{"formula": "ordered Sn0.25Ge0.75O2", "sg": "C2/m", "case": "+1% uniaxial strain along [001], other dimensions held", "xc": "PET-OMat-S+D3(BJ) (machine-learned potential)", "strain energy [meV atom⁻¹]": 0.898, "uniaxial stress σ (positive in tension) [GPa]": 2.769}
{"formula": "NbWTe4", "case": "sheet, +3% uniaxial strain along a shortest lattice vector, other dimensions held", "xc": "LDA", "remark": "doubtful", "strain energy [meV atom⁻¹]": 7.489}